optB88-vdW//r²SCAN+rVV10 predicts that the reaction [C2H2O2]H* + RuO4 → [C2H2O2]ORuO2(OH)* at a full inhibitor layer of acetic acid (bound by AcOH + OH* → C2H3O2* + H2O; 0.7 per nm²) on methylated amorphous SiO2 (a model of SiOCH), with 2.8 Si-CH3 and 1.4 OH per nm² (1.45 nm² cell) (remark: not checked against measurements; one patch of a glass that a learned potential made; the slab may have a lower form) has a ΔE‡ relative to the separated reactants of 0.76 eV, an activation energy Ea referenced to the adsorbed state of 1.46 eV and a reaction energy to the adsorbed products, relative to the separated reactants of -0.71 eV. optB88-vdW//rev-vdW-DF2 gives the reaction Mo(N(CH3)2)4* + H* → Mo(N(CH3)2)3* + HN(CH3)2* on Mo(111) (remark: this method puts whole depositions too far uphill) a reaction energy at infinite separation of the adsorbed species of -2.48 eV. DD-r²SCAN gives the antimony–vacancy pair in germanium-I (total magnetic moment 1 μB for q = 0 and 2 μB for q = -1) (remark: the spin is unsure; depends on the cell's size; such values missed their lab check) a spectral width of the emission at T = 0 K (e⁻ capture, initial q = 0) of 0.04 eV and a full width at half maximum of the emission band at 0 K for hole capture at charge -1 of 0.01 eV. ωB97M-V//ωB97X-D3(BJ) gives the gas-phase dissociation HfMe(NMe2) → HfMe + NMe2 (remark: not checked against measurements; the spin-orbit correction may lower a closed shell slightly too much) a BDE(0 K) of 3.92 eV. B3LYP-D4/C-PCM predicts that the fourth transition state in the aqueous cleavage of the Si-O bond of SiF2-O in the ring SiF2O(SiH2O)3 (a cluster model of SiO2) by HF2⁻ (3 further explicit waters, etchant at 1 mol/L, associative path; at this point: Si-O breaks) has an interatomic distance r(Si-O) for the bond to the departing group of 3.015 Å and an unsigned wavenumber of the imaginary mode of 61 1/cm. HSE06 hybrid DFT predicts that N on O's site in amorphous In-Ga-Zn oxide (In:Ga:Zn = 5:1:3) (at an O site originally bonded to In at 2.07 Å, Zn at 2.15 Å, In at 2.23 Å, In at 2.34 Å) (remark: a learned potential made the glass; not checked against measurements, and a related check on crystals missed; the RPA puts such levels lower in energy; one site in one model; may include the glass's own relaxation) has a (1+/1-) transition level below the conduction band of 0.42 eV. r²SCAN+rVV10//rev-vdW-DF2 gives Al–Cl bond cleavage (Al(CH₃CH(CH₂)CH₃)2Cl* → Al(CH₃CH(CH₂)CH₃)2* + Cl*) on the Al/Rh termination of RhAl(110) (remark: this method puts whole depositions too far uphill; an adsorbate has partly split) a reaction energy at infinite separation of the adsorbed species of -0.06 eV. r²SCAN with spin–orbit coupling gives Sc₂RuIn (space group P4/mmm, no. 123) (DFT-r2SCAN optimised crystal structure) an a-axis ρ₀λ figure of merit in the constant-mean-free-path approximation of 23.9 ×10⁻¹⁶ Ω m², a resistivity–mean free path product for transport along c, constant-λ approximation of 12.4 ×10⁻¹⁶ Ω m² and a ρλ (constant λ, from direction-averaged σ) of 18.3 ×10⁻¹⁶ Ω m². HSE06 hybrid DFT predicts that a substitutional oxygen impurity at the phosphorus site in zinc-blende indium phosphide (charge state -1) (remark: from a small supercell, whose images affect the defect strongly) has a direction-independent on-site spring constant k of oxygen of 4.3 eV/Å². r2SCAN meta-GGA predicts that the 13 O atoms (those within 4 Å of the defect) at an O vacancy holding one H (charge +1; as H on metal; the missing O was bonded to 2 In and 2 Zn; nearest metals In at 2.1 Å, In at 2.3 Å, Zn at 2.5 Å, Zn at 3.1 Å and In at 3.7 Å) in amorphous In-Ga-Zn oxide (In:Ga:Zn = 2:1:2) (remark: not checked against measurements; a learned potential made the glass; without the cell's charged background, about 0.2 eV higher per unit of positive charge) has a mean O 1s binding energy shift in the initial-state approximation, relative to the same atoms without the defect of 0.01 eV. r2SCAN meta-GGA predicts that a substitutional zirconium impurity at the aluminum site in YAl₃N₄ (space group Cm, no. 8) (ordered-alloy cell, site 2a, N coordination number 4, mean interatomic distance to these N atoms 1.95 Å) has a zirconium Bader net charge at a total defect charge of +1 of 2.30 e. GGA-PBEsol predicts that migration of the helium interstitial in fcc copper (path: the lowest for long-range travel) has a diffusion barrier of 0.06 eV.